DFT results

LAK on r2SCAN geometries predicts that an O atom (neighbours Ga at 1.88 Å (which has 5 O), Zn at 1.95 Å (4 O), In at 2.11 Å (6 O); 2.21 Å from the defect) at an O vacancy (charge +2; the missing O was bonded to 1 In and 2 Ga; nearest metals Ga at 2.1 Å, Ga at 2.2 Å, In at 2.8 Å, In at 3.4 Å and In at 3.5 Å) in amorphous In-Ga-Zn oxide (In:Ga:Zn = 3:1:1) (remark: such values missed their lab check; a learned potential made the glass) has a ¹⁷O NMR quadrupolar coupling parameter C_Q of -2.97 MHz and an asymmetry parameter of the nuclear quadrupole interaction of 0.68.

LAK on r2SCAN geometries gives an O atom (bonded to 3 Ga and 1 Zn at 1.88 to 2.18 Å) in amorphous gallium zinc oxide with an atomic Ga:Zn ratio of 2:1 (pristine structure from quench run 5) (remark: such values missed their lab check; a learned potential made the glass) a ¹⁷O NMR quadrupolar coupling parameter C_Q of -2.55 MHz.

HSE06 on r2SCAN geometries gives an O atom (bonded to 2 In and 1 Zn; 3.45 Å from the defect) at an O vacancy with one H 4.0 Å away (charge -1; as H on metal; the missing O was bonded to 2 In and 2 Zn; the metals nearest to the vacant site are In at 1.3 Å, In at 1.7 Å, In at 2.8 Å, Zn at 3.8 Å and Ga at 3.8 Å) in non-crystalline In–Ga–Zn oxide with [In]:[Ga]:[Zn] = 3:1:2 (remark: such values missed their lab check; a learned potential made the glass; metals trap two of the electrons, and in HSE06 such forms are almost never as stable as charge +1) a ¹⁷O NMR quadrupolar coupling parameter C_Q of 3.02 MHz.

HSE06 on r2SCAN geometries gives an O atom (bonded to 1 In and 3 Zn; 2.77 Å from the defect) at an O vacancy with one H 3.9 Å away (charge -1; as H on metal; the missing O was bonded to 1 In and 3 Zn; the metals nearest to the vacant site are Zn at 1.5 Å, Zn at 1.7 Å, Zn at 1.8 Å, Zn at 2.6 Å and Zn at 2.9 Å) in amorphous indium zinc oxide with an atomic In:Zn ratio of 1:3 (remark: such values missed their lab check; a learned potential made the glass; metals trap two of the electrons, and in HSE06 such forms are almost never as stable as charge +1) a ¹⁷O NMR quadrupolar coupling parameter C_Q of 3.19 MHz.

LAK on r2SCAN geometries predicts that an O atom (bonded to 1 In and 3 Zn at 1.90 to 2.15 Å) in amorphous In-Zn oxide (In:Zn = 1:2) (defect-free, quenched sample 7) (remark: such values missed their lab check; a learned potential made the glass) has a ¹⁷O NMR quadrupolar coupling parameter C_Q of -1.61 MHz.

r2SCAN predicts that an O atom (bonded to 1 In and 2 Zn; 3.00 Å from the defect) at interstitial H (charge -1; as H on metal; nearest metals Zn at 1.8 Å, In at 1.9 Å, Zn at 2.3 Å, Zn at 2.9 Å and In at 3.5 Å) in amorphous In-Zn oxide (In:Zn = 2:1) (remark: such values missed their lab check; a learned potential made the glass; usually not the lowest form at this charge) has a ¹⁷O NMR quadrupolar coupling parameter C_Q of -2.76 MHz and an asymmetry parameter of the nuclear quadrupole interaction of 0.51.

LAK on r2SCAN geometries gives an O atom (bonded to 2 In and 1 Ga at 1.87 to 2.18 Å) in non-crystalline In–Ga–Zn oxide with [In]:[Ga]:[Zn] = 1:4:1 (pristine structure from quench run 6) (remark: such values missed their lab check; a learned potential made the glass) a ¹⁷O NMR quadrupolar coupling parameter C_Q of 5.03 MHz.

r2SCAN gives an O atom (bonded to 3 In; to 3 In and 1 Zn without the defect; 3.31 Å from the defect) at an O vacancy (charge +2; the missing O was bonded to 3 In and 1 Zn; nearest metals Zn at 2.1 Å, In at 2.2 Å, In at 2.4 Å, In at 2.6 Å and In at 3.5 Å) in non-crystalline In–Ga–Zn oxide with [In]:[Ga]:[Zn] = 2:1:3 (remark: such values missed their lab check; a learned potential made the glass; includes a lasting rearrangement of the glass) a ¹⁷O NMR quadrupolar coupling parameter C_Q of 4.39 MHz and an asymmetry parameter of the nuclear quadrupole interaction of 0.48.

r2SCAN predicts that an O atom (bonded to 3 In and 1 Ga; 2.86 Å from the defect) at an O vacancy holding one H (charge +1; as H on metal; the missing O was bonded to 4 In; nearest metals In at 2.2 Å, In at 2.4 Å, In at 2.6 Å, In at 2.7 Å and Ga at 2.9 Å) in amorphous indium gallium oxide with an atomic In:Ga ratio of 3:1 (remark: such values missed their lab check; a learned potential made the glass) has a ¹⁷O NMR quadrupolar coupling parameter C_Q of 3.49 MHz and an asymmetry parameter of the nuclear quadrupole interaction of 0.45.

LAK on r2SCAN geometries gives an O atom (bonded to 1 In and 2 Ga at 1.79 to 2.12 Å) (the higher in coupling of 2 such) in non-crystalline In–Ga–Zn oxide with [In]:[Ga]:[Zn] = 3:2:1 (pristine structure from quench run 4) (remark: such values missed their lab check; a learned potential made the glass) a ¹⁷O NMR quadrupolar coupling parameter C_Q of 6.09 MHz.

LAK on r2SCAN geometries predicts that an O atom (of a hydroxyl; neighbours Zn at 1.99 Å (which has 4 O), Zn at 2.01 Å (4 O), Zn at 2.04 Å (4 O); H at 1.028 Å; 1.03 Å from the defect) at interstitial H (charge -1; as a hydroxyl; nearest metals Zn at 2.2 Å, Zn at 2.3 Å, Zn at 2.4 Å, Zn at 2.5 Å and Zn at 2.8 Å) in amorphous Ga-Zn oxide (Ga:Zn = 1:1) (remark: such values missed their lab check; a learned potential made the glass; metals trap two of the electrons; includes a lasting rearrangement of the glass) has a ¹⁷O NMR quadrupolar coupling parameter C_Q of -3.08 MHz and an asymmetry parameter of the nuclear quadrupole interaction of 0.75.

LAK on r2SCAN geometries predicts that an O atom (bonded to 4 In; 3.88 Å from the defect) at an O vacancy (charge 0; the missing O was bonded to 2 In and 1 Ga; nearest metals In at 1.6 Å, Ga at 1.7 Å, In at 2.6 Å, In at 3.3 Å and In at 3.6 Å) in amorphous indium gallium oxide with an atomic In:Ga ratio of 2:1 (remark: such values missed their lab check; a learned potential made the glass) has a ¹⁷O NMR quadrupolar coupling parameter C_Q of 3.33 MHz.

HSE06 on r2SCAN geometries gives an O atom (bonded to 3 In; 3.96 Å from the defect) at interstitial H (charge -1; as H on metal; nearest metals In at 1.9 Å, In at 2.7 Å, In at 2.9 Å, In at 3.1 Å and In at 3.2 Å) in In2O3 in the amorphous state (remark: such values missed their lab check; a learned potential made the glass; usually not the lowest form at this charge) a ¹⁷O NMR quadrupolar coupling parameter C_Q of 5.11 MHz.

HSE06 on r2SCAN geometries gives an O atom (bonded to 3 Ga; 2.57 Å from the defect) at an O vacancy holding one H (charge -1; as H on metal; the missing O was bonded to 2 In and 2 Ga; nearest metals In at 1.6 Å, In at 2.1 Å, Ga at 2.2 Å, Ga at 2.3 Å and Zn at 3.4 Å) in non-crystalline In–Ga–Zn oxide with [In]:[Ga]:[Zn] = 2:3:1 (remark: such values missed their lab check; a learned potential made the glass; metals trap two of the electrons, and in HSE06 such forms are almost never as stable as charge +1) a ¹⁷O NMR quadrupolar coupling parameter C_Q of 4.43 MHz.

r2SCAN predicts that an O atom (bonded to 1 Ga and 3 Zn; 3.04 Å from the defect) at an O vacancy (charge 0; the missing O was bonded to 1 Ga and 3 Zn; nearest metals Ga at 1.4 Å, Zn at 1.7 Å, Zn at 2.0 Å, Zn at 2.3 Å and Zn at 3.4 Å) in amorphous gallium zinc oxide with an atomic Ga:Zn ratio of 1:5 (remark: such values missed their lab check; a learned potential made the glass) has a ¹⁷O NMR quadrupolar coupling parameter C_Q of 2.68 MHz and an asymmetry parameter of the nuclear quadrupole interaction of 0.70.

HSE06 on r2SCAN geometries gives an O atom (bonded to 1 Ga and 2 Zn; to 1 Ga and 3 Zn without the defect; 3.00 Å from the defect) at interstitial H (charge -1; as a hydroxyl; nearest metals Zn at 2.2 Å, Zn at 2.4 Å, Ga at 2.4 Å, Zn at 2.7 Å and Zn at 2.8 Å) in amorphous In-Ga-Zn oxide (In:Ga:Zn = 1:3:6) (remark: such values missed their lab check; a learned potential made the glass; metals trap two of the electrons, and in HSE06 such forms are almost never as stable as charge +1; includes a lasting rearrangement of the glass) a ¹⁷O NMR quadrupolar coupling parameter C_Q of 4.60 MHz.